Task: estimate the TASK result for a complex of one oxygen vacancy and one added nitrogen atom near the boundary between an amorphous Al₂O₃ film and bixbyite-phase In₂O₃(001) (located in bixbyite-type In₂O₃ at a distance of 4.7 Å from interface 1) (remark: one site in one model; a metastable level in HSE06; the defect moves or rebonds away from this site; includes a wider rearrangement of the stack; the same calculation in HSE06 missed its lab check).
Answer: position of the +4/+3 defect level above the bixbyite In₂O₃ valence band maximum 0.12 eV